Simulation summary

* amorphous InGaZnO4, 13 O atoms (those within 4 Å of the defect) at an O vacancy holding one H (charge -1; as H on metal; the missing O was bonded to 3 In and 1 Ga; nearest metals Ga at 2.0 Å, Ga at 2.2 Å, In at 2.3 Å, In at 2.3 Å and In at 2.9 Å): r2SCAN meta-GGA (remark: not checked against measurements; a learned potential made the glass; metals trap two of the electrons, and in HSE06 such forms are almost never as stable as charge +1; includes a lasting rearrangement of the glass; without the cell's charged background, about 0.2 eV higher per unit of positive charge) mean initial-state O 1s binding-energy shift (relative to the same atoms without the defect) -0.05 eV